Crystal  Space group  Case  Functional  Remark  Result
splitting of adsorbed Al(N(CH3)2)F2 into surface-bound Al(N(CH3)2)F and one fluorine adatom on the Al/Co-terminated (110) face of CoAl  -  -  harmonic transition-state theory on rev-vdW-DF2  this method missed its lab check on barriers; no saddle was found on the path  log10(k_f/s⁻¹) at 200 °C 6.8; log10(k_f/s⁻¹) at 300 °C 8.2; log10(k_f/s⁻¹) at 400 °C 9.1; log10 of the reverse rate constant in s⁻¹ at 300 °C, per site at unit coverages 12.6; log10 of the reaction probability per gas-surface collision at 300 °C 0.0
Cl/HfSi(210) (atomic adlayer, Si-terminated substrate, b < c < a)  -  1.07 nm² cell  rev-vdW-DF2  at best metastable in rev-vdW-DF2; may be far too high, as forms that rebuild the surface were set aside  work function at an adsorbate density of 13.1 nm⁻² 5.96 eV; Bader net charge per adsorbed species (mean) at 13.1/nm² -0.58 e
cubic Y2O3  -  Ti-on-Y substitution, on the 8a site with 6 O neighbours at a mean 2.28 Å  hybrid DFT (HSE06)  this method missed its lab check on levels  no-phonon line energy for hole trapping by the defect in charge state 0 3.65 eV; relaxation energy for hole capture in charge state 0 1.24 eV; average phonon energy for hole capture in charge state 0 64 meV; lower bound on the Huang–Rhys factor S for hole capture in charge state 0 19.5; classical barrier for nonradiative hole capture in charge state 0 1.17 eV; vertical emission energy for radiative hole capture by the 0 state 2.41 eV
otherwise bare GaP(001)-(2×4) with surface heterodimers  -  reaction H2(g) + CH3* → H* + CH4(g) (exchange with a surface group; the molecule's H atom bonds to the surface group's C atom, and the rest of the molecule stays on the surface) at a surface Ga atom, a neighbouring P bears H, 2.36 nm² cell  transition-state theory on rev-vdW-DF2//r²SCAN+rVV10  not checked against measurements  decadic logarithm of the rate per available site in 1/s, from the gas phase over the barrier, at 1 Torr and 400 °C -9.0; decadic logarithm of the rate per available site in 1/s, from the gas phase over the barrier, at 1 Torr and 550 °C -6.7; decadic logarithm of the rate per available site in 1/s, from the gas phase over the barrier, at 1 Torr and 700 °C -5.0
alpha-quartz SiO2  P3221, No. 154  C-on-O substitution paired with Cu in an interstitial position, charge -1, atom: O with 1 Si at 1.57 Å and 1 Cu at 1.79 Å, 1.8 Å from the defect  DFT (r2SCAN)  -  ground-state Bader charge of O -1.45 e; shift in the QTAIM atomic charge of O from its value in the defect-free crystal 0.18 e
N-for-O substitution in amorphous Ga-Zn oxide with 1 Ga to every 1 Zn  -  at an O site originally bonded to Ga at 1.89 Å, Zn at 1.94 Å, Zn at 1.97 Å, Zn at 2.05 Å  hybrid DFT (HSE06)  a learned potential made the glass; not checked against measurements, and a related check on crystals missed; one site in one model  incorporation energy of ½N2 into the O vacancy (initial charge 0, final charge -1, Fermi energy at the CBM, negative if exothermic) -0.59 eV; incorporation energy of ½N2 into the O vacancy (initial charge +2, final charge -1, Fermi energy at the CBM, negative if exothermic) -2.46 eV
(100) ScF3 at the fivefold site  -  reaction ScBr* + F* + SiBr4(g) → ScBr2* + SiFBr3(g) at a top Sc atom (originally bonded to 5 F), 1.62 nm² cell  RPBE//r²SCAN+rVV10  not checked against measurements; a state may be metastable  ΔE of ligand uptake 0.20 eV
gas-phase DEA reaction WCl3 + e⁻ → WCl2 + Cl⁻  -  -  PBE0-D3(BJ)//ωB97X-D3(BJ)  not checked against measurements; a ground state's spin is unsure  minimum energy thermochemically required for the reaction at 0 K 0.92 eV
isolated neutral Sn–Bi atom pair  -  lowest electronic state found, relative to the separate atoms  scalar-relativistic CCSD(T)  not checked against measurements; lacks spin-orbit coupling, which matters here  pair interaction energy at an interatomic distance of 1.2 Å 151.4 eV; pair interaction energy at an interatomic distance of 1.3 Å 98.13 eV; pair interaction energy at an interatomic distance of 1.4 Å 64.04 eV; pair interaction energy at an interatomic distance of 1.5 Å 41.88 eV; pair interaction energy at an interatomic distance of 1.6 Å 27.23 eV; pair interaction energy at an interatomic distance of 1.8 Å 10.75 eV
antipolar orthorhombic (Pbca) Hf0.5Zr0.5O2 doped with 6.25 cat.% Ga, charge-compensated by oxygen vacancies on 1.56% of the O sites  -  stress-free, one quasi-random Hf15Zr15Ga2O63 cell  DFT (r2SCAN)  not checked against measurements  shortest pseudocubic lattice parameter 5.017 Å; pseudocubic lattice parameter b_pc, with a_pc ≤ b_pc ≤ c_pc 5.080 Å; maximum pseudocubic lattice parameter 5.229 Å
gas-phase dissociative ionization e⁻ + MoCl5(NHMe) → MoCl5 + NHMe⁺ (rearranged) + 2 e⁻  -  -  B2GP-PLYP-D3(BJ)//ωB97X-D3(BJ)  not checked against measurements  minimum energy thermochemically required for the reaction at 0 K 7.86 eV
LiPtGa2  Fm-3m, No. 225  r2SCAN structure  r²SCAN + Boltzmann transport with a constant mean free path  this method missed its lab check  apparent carrier concentration from the magnitude of the mean Hall coefficient at 295 K 2.81 ×10²² cm⁻³; Hall mobility at 295 K divided by the mean free path in nm 2.02 cm² V⁻¹ s⁻¹
gaseous ZrBr  -  name: zirconium monobromide  B2GP-PLYP-D3(BJ)//ωB97X-D3(BJ)  not checked against measurements; a ground state's spin is unsure; spin-contaminated  vertical electron affinity (VEA) 1.06 eV; electron affinity (adiabatic) 1.13 eV
amorphous InGaZnO4  -  O atom (bonded to 2 In, 1 Ga and 1 Zn; 3.65 Å from the defect) at interstitial H (charge -1; as a hydroxyl; nearest metals Zn at 2.4 Å, Ga at 2.5 Å, Ga at 2.5 Å, In at 2.7 Å and Zn at 3.2 Å)  DFT (r2SCAN)  such values missed their lab check; a learned potential made the glass; metals trap two of the electrons, and in HSE06 such forms are almost never as stable as charge +1; includes a lasting rearrangement of the glass  ¹⁷O QCC (C_Q) 1.82 MHz; EFG asymmetry parameter η 0.26
InP (space group F-43m) doped with 6.1×10²⁰ cm⁻³ Ge occupying 3.12% of the P sublattice  -  periodic array of neutral dopants, at the undoped r2SCAN+rVV10 lattice, no spin-orbit coupling  LAK on r²SCAN geometries  not checked against measurements  unfolded spectral weight at the Fermi wave vector k_F 64 %; Ge-derived fraction of the band at the Fermi level E_F 14 %; percentage contribution of the replaced atom to the undoped band at the Fermi level 2.3 %
gaseous IrO4  -  name: iridium tetroxide  ωB97M-V//ωB97X-D3(BJ)  -  O 2p character of the excess-electron orbital in the relaxed anion 64 %; Ir 5d character of the excess-electron orbital in the relaxed anion 35 %; root-mean-square (RMS) radius of the orbital occupied by the extra electron in the geometry-optimized anion 1.6 Å
pristine Mo(110)  -  C atom (bonded to 3 H and Si; one of 3 alike) of intact adsorbed SiMe3Cl, coverage 0.89 per nm²  r²SCAN ΔSCF on r²SCAN+rVV10 geometries  not checked against measurements; at best metastable, as a reacted form is lower  C 1s core-level shift (CLS) referenced to C with 3 H and one Si as neighbors in the free chlorotrimethylsilane molecule, with the adsorbate-free substrate's work function added -1.05 eV; initial-state part of the C 1s shift (relative to C bonded to 3 H and Si in gaseous SiMe3Cl, after adding the adsorbate-free surface's work function) 1.19 eV; final-state (screening) part of the C 1s shift (relative to C bonded to 3 H and Si in gaseous SiMe3Cl, after adding the adsorbate-free surface's work function) -2.24 eV
bare Ir(111) surface  -  reaction BuSH → SBu* + H* (by S-H scission; BuSH = butanethiol), 1.02 nm² cell  optB88-vdW//r²SCAN+rVV10  r2SCAN+rVV10 missed its lab check on barriers  ΔE‡ (from the adsorbed state) 0.28 eV; TS energy relative to separated reactants -1.41 eV
polar Pca2₁ phase of ZrO2 with 3.12 cat.% Ba and compensating vacancies on 1.56% of O sites  -  (001) film at +1% biaxial strain, one quasi-random Zr31BaO63 cell, single domain, axis 1 the long one and 3 along the polarization as counted from fluorite  DFT (r2SCAN)  not checked against measurements  piezoelectric coefficient e33 -1.75 C/m²; piezoelectric coefficient e31 -2.63 C/m²; piezoelectric coefficient e32 -2.21 C/m²; piezoelectric coefficient e15 -0.50 C/m²; piezoelectric coefficient e24 0.55 C/m²
gaseous Zr(NH2)2(NMe2)⁻  -  anion of: diamido(dimethylamido)zirconium  ωB97M-V//ωB97X-D3(BJ)  -  spin multiplicity of the lowest electronic state 1
Ti(N(CH3)2)2 adsorbed on Si-terminated C54-TiSi2(111)  -  -  RPBE//rev-vdW-DF2  the same calculation in rev-vdW-DF2 missed its lab check  energy of formation from Ti(s), CH4(g), NH3(g) and H2(g) 3.23 eV
gas-phase reaction PbEt4 → PbHEt3 + C2H4  -  -  transition-state theory on PBE0-D3(BJ)//ωB97M-V  not checked against measurements  log10 of the first-order rate coefficient at the high-pressure limit, in s⁻¹, at 200 °C -17.9; log10 of the first-order rate coefficient at the high-pressure limit, in s⁻¹, at 300 °C -12.5; log10 of the first-order rate coefficient at the high-pressure limit, in s⁻¹, at 400 °C -8.7
gas-phase reaction CH3C(O)OH + cyclo[NHSiH2NHSiH2] → CH3C(O)OSiH2NHSiH2NH2  -  second reactant: a molecular model of a silazane ring of two Si; surface modeled: silicon nitride  ωB97X-D3(BJ)  -  separation in the product of the hydrogen and oxygen atoms whose bond was cleaved 2.38 Å; Mayer bond order (MBO) of the cleaved H–O bond in the product 0.00; r_H–N (new bond, product geometry) 1.01 Å; Mayer bond order of the new H-N bond in the product 0.95; r_Si–O (new bond, product geometry) 1.71 Å; Mayer bond order of the new Si-O bond in the product 1.00
SrF2(111)  -  ligand transfer F* + Si(CH3)4 → CH3* + SiF(CH3)3, which hands CH3 to a top Sr atom (originally bonded to 7 F), 1.29 nm² cell  r²SCAN+rVV10  -  atomic charge of the reacting Sr atom at the transition state from Bader analysis 1.68 e; atomic charge of the reacting F atom at the transition state from Bader analysis -0.92 e; atomic charge of the reacting Si atom at the transition state from Bader analysis 3.01 e; atomic charge of the reacting C atom at the transition state from Bader analysis -0.48 e
amorphous HfO2 with 6.7×10¹⁴ OH/cm²  -  reaction O-[C6H15Si]* + HfCp(NMe2)3 → O-Hf(C5H5)(NMe2)2* + [C6H15Si]NMe2 (HfCp(NMe2)3 = (cyclopentadienyl)tris(dimethylamido)hafnium) at a full inhibitor layer of butyl(dimethylamino)dimethylsilane (bound by SiMe2(nBu)(NMe2) + H* → SiC6H15* + C2H7N; 2.5 per nm²), less one molecule per cell,, 1.19 nm² cell, gas at 10 Pa  transition-state theory on r²SCAN+rVV10  not checked against measurements; from a constrained structure, not a true saddle; one patch of a glass that a learned potential made; the final products' energy is unknown; with estimated vibrations  log10(r_net / s⁻¹) per site at 150 °C, competing reactions neglected -38.7; log10(r_net / s⁻¹) per site at 250 °C, competing reactions neglected -32.4; log10(r_net / s⁻¹) per site at 350 °C, competing reactions neglected -28.2
isolated neutral Kr–Hf atom pair  -  lowest electronic state found, relative to the separate atoms  scalar-relativistic CCSD(T)  not checked against measurements  pair interaction energy at an interatomic distance of 0.6 Å 1607.7 eV; pair interaction energy at an interatomic distance of 0.7 Å 898.6 eV; pair interaction energy at an interatomic distance of 0.8 Å 538.2 eV; pair interaction energy at an interatomic distance of 0.9 Å 336.7 eV; pair interaction energy at an interatomic distance of 1 Å 216.3 eV
aqueous cleavage of the Si-O bond of Si(CH3)3-OSi(CH3)2(OSi(CH3)3) by acid hydrolysis with H3O⁺  -  3 further explicit waters, etchant at 1 mol/L, direct path with no adduct  r²SCAN-D4/SMD//B3LYP-D4  this method missed its lab check; probably too high, as the hydronium must stay beside the bond  relative Gibbs energy of the pre-reactive complex (25 °C, separated reactants as zero) 20.5 kJ mol⁻¹; Gibbs energy of the transition state relative to the separated reactants (Si-O forms and Si-O breaks, 25 °C) 94.7 kJ/mol; ΔG of the product complex vs. separated reactants (25 °C) 32.4 kJ mol⁻¹
isolated neutral S–Os atom pair  -  lowest electronic state found, head-on collision, by centre-of-mass energy  scalar-relativistic MP2  not checked against measurements  minimum internuclear distance at a collision energy of 300 eV 0.820 Å; minimum internuclear distance at a collision energy of 1000 eV 0.586 Å; minimum internuclear distance at a collision energy of 3000 eV 0.4139 Å
bare Cu(111) surface  -  reaction MoCl5 → MoCl4* + Cl* at a full inhibitor layer of acetylacetone (enol) (bound by Hacac → C5H7O2* + ½ H2; 2.7 per nm²), less one molecule per cell,, 1.48 nm² cell  optB88-vdW//r²SCAN+rVV10  not checked against measurements; an unconfirmed saddle  TS energy relative to separated reactants -2.88 eV; ΔE‡ (from the adsorbed state) 0.32 eV; change in transition-state energy due to the inhibitor (inhibited − uninhibited, most favorable site on each) -0.44 eV
bond scission in adsorbed CCHCHC to give 2 CHC* on the N/Ti-terminated surface of TiN(100)  -  -  harmonic transition-state theory on optB88-vdW//rev-vdW-DF2  the same calculation in rev-vdW-DF2 missed its lab check on barriers; a much lower path may exist  log10(k_f/s⁻¹) at 200 °C -1.9; log10(k_f/s⁻¹) at 300 °C 1.3; log10(k_f/s⁻¹) at 400 °C 3.5; log10 of the reverse rate constant in s⁻¹ at 300 °C, per site at unit coverages 3.4
aqueous cleavage of the Si-Cl bond of Si(OSiH3)3-Cl (a cluster model of SiO2 with leftover Cl) by F⁻  -  3 further explicit waters, etchant at 1 mol/L, associative path  ωB97M-V/SMD//B3LYP-D4  this method missed its lab check  relative Gibbs energy of the pre-reactive complex (25 °C, separated reactants as zero) 43.4 kJ mol⁻¹; ΔG of the adduct intermediate with respect to the separate reactants at 25 °C -3.9 kJ mol⁻¹; G_rel(TS2) at 25 °C (Si–Cl bond rupture, isolated reactants = 0) 6.8 kJ mol⁻¹; ΔG of the product complex vs. separated reactants (25 °C) -49.9 kJ mol⁻¹
GaN  P63mc, No. 186  Mg_Ga at the perfect basal screw dislocation, Burgers vector 1/3⟨11-20⟩, line along ⟨11-20⟩, core structure: shuffle set, in the middle of a six-membered ring, one defect per 12.7 Å of line  dielectric-dependent r²SCAN hybrid on r²SCAN geometries  the same calculation in r2SCAN missed its lab check in Si  dislocation binding energy of the defect with charge -1, positive if attractive 0.74 eV